Calculations on monoclinic tungsten diphosphide (r2SCAN-relaxed structure, b < c < a) with r2SCAN + spin-orbit coupling yield a resistivity scaling figure of merit ρλ (constant-λ approximation, from orientation-averaged σ) of 29.0 ×10⁻¹⁶ Ω m².
Calculations on the gas-phase reaction Zr(NMe2)3(hmds) → Zr(NMe2)3 + hmds (hmds: bis(trimethylsilyl)amido) with ωB97M-V//PBE0-D3(BJ) (remark: not checked against measurements) yield a bond dissociation enthalpy at 298 K of 467.5 kJ mol⁻¹, a ΔG_r at 298 K and 1 bar of 401 kJ mol⁻¹, a ΔG_r at 500 K and 1 bar of 354 kJ mol⁻¹ and a ΔG_r at 700 K and 1 bar of 308 kJ mol⁻¹.
With r2SCAN + T-matrix and Boltzmann transport, we obtain for Zn on In's site in wurtzite InN (space group P63mc) (charge -1, no free-carrier scattering, 1e20 defects/cm³) (remark: this method missed its lab check on dopants that give free carriers; the defect's scattering is probably a little low) an avg. phonon-defect relaxation rate 1/τ_def (f = 0.5 THz) of 0.0058 ns⁻¹, an avg. phonon-defect relaxation rate 1/τ_def (f = 1 THz) of 0.10 ns⁻¹, an avg. phonon-defect relaxation rate 1/τ_def (f = 1.5 THz) of 0.57 ns⁻¹, an avg. phonon-defect relaxation rate 1/τ_def (f = 2 THz) of 2.1 ns⁻¹, an avg. phonon-defect relaxation rate 1/τ_def (f = 3 THz) of 25 ns⁻¹ and an avg. phonon-defect relaxation rate 1/τ_def (f = 4 THz) of 24 ns⁻¹.
Calculations on the gas-phase dissociative ionization e⁻ + AsMe2(iPr) → AsMe2 + iPr⁺ + 2 e⁻ with CCSD(T)//ωB97X-D3(BJ) (remark: not checked against measurements) yield a thermochemical threshold at 0 K of 10.01 eV.
With r2SCAN-D4//ωB97X-D3(BJ), we obtain for the gas-phase dissociative electron attachment e⁻ + AsCl2Br → AsClBr + Cl⁻ (remark: not checked against measurements) a thermochemical threshold at 0 K of -0.43 eV.
Calculations on Si migration by the vacancy mechanism in monoclinic ZrO2 (space group P21/c) (path: the lowest for long-range travel within one plane, on Zr's site, paired with a vacancy of Zr, charge -4) with DFT-r2SCAN (remark: a rival form or path lies close; not checked against measurements) yield an activation volume for migration (positive when the barrier increases with pressure) of -15.7 Å³, a strain derivative of the migration barrier for biaxial strain in the (001) plane (tensile positive) of 127 meV/% and a strain sensitivity of the diffusion (migration) barrier, ∂E_m/∂ε, uniaxial stress along [100], tension positive of 23 meV/%.
Calculations on the reaction of adsorbed Ti(NH₂)Cl₃ to give adsorbed Ti(HCl)(NH)Cl₂ on a slab of TiN(100) terminated by N/Ti with harmonic transition-state theory on RPBE//rev-vdW-DF2 yield a log10 of the forward rate constant in s⁻¹ at 200 °C of -9.3, a log10 of the forward rate constant in s⁻¹ at 300 °C of -5.1, a log10 of the forward rate constant in s⁻¹ at 400 °C of -2.1 and a 300 °C reverse rate constant, log10(k/s⁻¹) of 13.1.
With rev-vdW-DF2//r2SCAN+rVV10, we obtain for the reaction [C6H6N]* + TiCl4 → Cl* + [C6H6N]TiCl3 at a full inhibitor layer of aniline (bound by aniline + OH* → C6H6N* + H2O; 2.7 per nm²) on amorphous TiO₂ surface with an OH density of 4.1 nm⁻² (1.46 nm² periodic slab model) (remark: not checked against measurements; one patch of a glass that a learned potential made) an energy of the separated products relative to the separated reactants of 0.10 eV.
With PBE0-D3(BJ)/SMD//B3LYP-D4, we obtain for the cleavage of the Si–Si bond in the Si cluster model Si(SiH₃)₃-SiH₃ by HF in water (extra explicit waters: 3, etchant: 1 M, mechanism: direct (no adduct), path: alternative to the lowest found) (remark: this method missed its lab check) a Gibbs free energy of activation ΔG‡ at 25 °C for the greatest climb from the reactants or any previously reached minimum of 154.1 kJ mol⁻¹.
Calculations on adsorbed layer of C atoms on Ni/Si-terminated NiSi(111) (periodic surface cell of 1.16 square nanometres) with rev-vdW-DF2 (remark: the surface itself rearranges; at best metastable in rev-vdW-DF2) yield a work function Φ at 13.0 nm⁻² of 4.92 eV and an average net Bader charge on each adsorbate at 13.0 nm^-2 of -2.10 e.
With r2SCAN+rVV10, we obtain for a t-Hf₀.₅Zr₀.₅O₂ (001) slab in vacuum (P42/nmc, 6 cation layers) (3 H₂O adsorbed on each side of the slab per 26 Å² cell, Hf and Zr on alternating planes, indexed to a 3.6 × 3.6 × 5.2 Å bulk cell) (remark: not checked against measurements; the film left that phase as it relaxed, and what it became depends on the search; some molecules are loosely bound and turn easily; sensitive to the arrangement of H) an abs. face-to-face vacuum-level offset of 0.00 eV.
With rev-vdW-DF2, we obtain for the reaction SiI2* → SiI* + I* on Si-terminated ZrSi2(021) (axes c < a < b) (remark: this method missed its lab check; the top lies below the separated reactants or products) a barrier height from the adsorbed reactant to the transition state of -0.05 eV and a TS energy vs. gas-phase reactant of -2.59 eV.
With rev-vdW-DF2//r2SCAN+rVV10, we obtain for an inhibitor layer of bis(dimethylamino)dimethylsilane (bound by SiMe2(NMe2)2 → SiC4H12N* + C2H6N*) on clean C54-TiSi₂(001) (1.57 nm² periodic slab model) (remark: r2SCAN+rVV10 missed its lab check on layers' densities and losses; the slab has a lower form) a θ_sat, until sites run out or further molecules gain over 0.6 eV less than the first of 1.3 molecules per nm².
With PBEsol (partly with r2SCAN force constants) + T-matrix and Boltzmann transport, we obtain for the point defect Mo_{Sn} in rutile tin dioxide (space group P4₂/mnm) (+2 charge state, 1 × 10²⁰ defects per cm³, excluding phonon scattering by free carriers) (remark: the same calculation in r2SCAN missed its lab check on dopants that give free carriers; the defect's scattering is probably a little low; the change in the bonds probably reaches beyond the atoms calculated) an average phonon-defect relaxation rate 1/τ at 1.5 THz, force-constant change only of 3.0 ns⁻¹, an average phonon-defect relaxation rate 1/τ at 2 THz, force-constant change only of 75 ns⁻¹, an average phonon-defect relaxation rate 1/τ at 3 THz, force-constant change only of 74 ns⁻¹, an average phonon-defect relaxation rate 1/τ at 4 THz, force-constant change only of 67 ns⁻¹, an average phonon-defect relaxation rate 1/τ at 6 THz, force-constant change only of 78 ns⁻¹ and an average phonon-defect relaxation rate 1/τ at 8 THz, force-constant change only of 160 ns⁻¹.
With DD-PBE0 on HSE06 geometries, we obtain for the point defect Mo_{Hf} in baddeleyite-type hafnia (charge -2, spin 1, about C1 symmetry, nucleus: O with 3 Hf at 2.11 to 2.19 Å and 1 Mo at 2.36 Å, 2.36 Å from the atom with the most spin) (remark: this charge is never the stable one) an a_iso(¹⁷O) of -5.53 MHz, an axial component of the ¹⁷O hyperfine tensor, (A∥ − A_iso)/2 of 1.04 MHz, a ¹⁷O quadrupole coupling constant of -0.96 MHz and a Voronoi spin population of the atom of 0.042 electrons.
Calculations on an In atom (bonded to 6 O at 2.14 to 2.47 Å) in a-In-Zn-O (cation ratio In:Zn = 2:1) (sample 2, generated by quenching, no defect introduced) with DFT-r2SCAN (remark: such values missed their lab check, which had only other elements; a learned potential made the glass) yield a C_Q(¹¹⁵In) of 186 MHz and an asymmetry parameter of the nuclear quadrupole interaction of 0.20.